Computed values

We ran RPBE on the W adatom on Si/W-terminated W5Si3-type W5Si3(101) (without surface reconstruction) (remark: the same calculation in r2SCAN missed its lab check on pure metals' adatoms; its lowest form is W on Si's site plus Si adatom; a lower path may exist; uses lower magnetic states in which it wasn't relaxed; another, rearranged cut of this plane is lower; this ideal face wouldn't be stable in equilibrium; the path runs obliquely to this direction) and found that its diffusion barrier across [-1-11] measured from the lowest-energy metastable state on the pathway is 1.85 eV and its height of the saddle point above the unreconstructed defect for motion across [-1-11] is 1.85 eV.